PBEsol gives wurtzite GaN with Sc on 33.3% of the cation sites, with the dopants filling whole columns along c (stress-free, Ga32Sc16N48 cell) (remark: not checked against measurements) a k_t^2 of 7.9 %. r²SCAN predicts that beryllium- and silicon-codoped wurtzite AlN, with 25% and 25% of cation sites occupied, respectively (no applied stress, one SQS realization with cell contents Al24Be12Si12N48) (remark: the same calculation in r2SCAN+rVV10 missed its lab check) has a k_t^2 of 2.8 %. LDA predicts that magnesium- and titanium-codoped wurtzite AlN, with 8.33% and 8.33% of cation sites occupied, respectively ((0001) layer biaxially strained by -2%, one Al40Mg4Ti4N48 quasirandom cell, no configurational averaging) (remark: the same calculation in r2SCAN+rVV10 missed its lab check) has a k_t^2 of 6.5 %. PBEsol predicts that wurtzite Al0.75Sc0.25N with Mg on 8.33% of the cation sites and Zr on 8.33% of the cation sites (stress-free, one quasi-random Al28Sc12Zr4Mg4N48 cell) (remark: the same calculation in r2SCAN+rVV10 missed its lab check) has a k_t^2 of 29.3 %. r²SCAN+rVV10 predicts that wurtzite GaN with Lu on 16.7% of the cation sites ((0001) film at +3% biaxial strain, one quasi-random Ga40Lu8N48 cell) (remark: not checked against measurements) has a k_t^2 of 11.6 %. r²SCAN gives wurtzite Al0.83Sc0.17N with 4.17% Lu on the cation sublattice (no applied stress, one SQS realization with cell contents Al38Sc8Lu2N48) (remark: the same calculation in r2SCAN+rVV10 missed its lab check) a k_t^2 of 11.8 %. LDA predicts that magnesium- and hafnium-codoped wurtzite AlN, with 16.7% and 16.7% of cation sites occupied, respectively ((0001) layer biaxially strained by +3%, one Al32Mg8Hf8N48 quasirandom cell, no configurational averaging) (remark: the same calculation in r2SCAN+rVV10 missed its lab check) has a k_t^2 of 45.0 %. r²SCAN predicts that wurtzite AlN with Mg on 16.7% of the cation sites and Ti on 16.7% of the cation sites ((0001) film at 0% biaxial strain, one quasi-random Al32Mg8Ti8N48 cell) (remark: the same calculation in r2SCAN+rVV10 missed its lab check) has a k_t^2 of 10.9 %. r²SCAN+rVV10 gives wurtzite AlN with 33.3% Gd on the cation sublattice ((0001) layer biaxially strained by -2%, one Al32Gd16N48 quasirandom cell, no configurational averaging) (remark: this method missed its lab check) a k_t^2 of 5.4 %. r²SCAN+rVV10 gives wurtzite GaN with 16.7% La on the cation sublattice ((0001) layer biaxially strained by -2%, one Ga40La8N48 quasirandom cell, no configurational averaging) (remark: not checked against measurements) a k_t^2 of 1.0 %. r²SCAN+rVV10 predicts that wurtzite Al0.75Sc0.25N with Zn on 12.5% of the cation sites and compensating vacancies on 4.17% of the N sites (stress-free, one quasi-random Al30Sc12Zn6N46 cell) (remark: this method missed its lab check) has a k_t^2 of 18.3 %. PBEsol gives strontium- and titanium-codoped wurtzite GaN, with 4.17% and 4.17% of cation sites occupied, respectively (no applied stress, one SQS realization with cell contents Ga44Sr2Ti2N48) (remark: not checked against measurements) a k_t^2 of 1.8 %.